Task: estimate the DFT (PBEsol) result for Ta2WSiC4 (space group P3m1) ((0001) biaxial strain, ε∥ = +1.6%, ε⊥ = 0) (remark: without LO-TO splitting).
Answer: highest Γ-point phonon frequency 688 1/cm

Q: What does r2SCAN meta-GGA give for Ga4GeBi2Se (space group I-42m) (remark: without LO-TO splitting)?
A: The highest Γ-point phonon frequency is 250 1/cm.

Task: estimate the SevenNet-0 (machine-learned potential) result for MoRh2 (space group P63/mmc) (remark: without LO-TO splitting).
Answer: highest Γ-point phonon frequency 201 1/cm

Task: estimate the PET-OMAD-S+D3(BJ) (machine-learned potential) result for ordered Ga0.5Al0.5Se (space group P-6m2) (at the lattice parameters of GaAlTe2) (remark: without LO-TO splitting).
Answer: highest Γ-point phonon frequency 417 1/cm

Task: estimate the r2SCAN meta-GGA result for AuCd-type MoIr ((001) biaxial strain, ε∥ = +2%, ε⊥ = 0) (remark: doubtful: differences from other cells or methods may come from unequal k-meshes, smearings or other settings; without LO-TO splitting).
Answer: highest Γ-point phonon frequency 208 1/cm

Q: What does r2SCAN meta-GGA give for YAg2 (space group I4/mmm) (remark: without LO-TO splitting)?
A: The highest Γ-point phonon frequency is 170 1/cm.

Task: estimate the HSE12 result for Zr2CSi (space group P63/mmc) (remark: without LO-TO splitting).
Answer: highest Γ-point phonon frequency 578 1/cm

Q: What does DFT (PBEsol) give for Ti2ZnGe3 (space group Amm2) (remark: without LO-TO splitting)?
A: The highest Γ-point phonon frequency is 311 1/cm.

Q: What does r2SCAN meta-GGA give for hcp Ni (remark: without LO-TO splitting)?
A: The highest Γ-point phonon frequency is 290 1/cm.

Task: estimate the HSE06 hybrid DFT result for Hf2GaBi3 (space group P-4m2) (under 3 GPa) (remark: without LO-TO splitting).
Answer: highest Γ-point phonon frequency 183 1/cm

Task: estimate the HISS result for TiS2 (space group P42/mnm) (remark: without LO-TO splitting).
Answer: highest Γ-point phonon frequency 428 1/cm

Task: estimate the PET-OMat-S (machine-learned potential) result for MgCoSb (space group F-43m) (remark: without LO-TO splitting).
Answer: highest Γ-point phonon frequency 258 1/cm